{"formula": "TiAu₆", "sg": "P2₁/m", "xc": "r²SCAN", "net spin moment [μ_B/atom]": 0.00}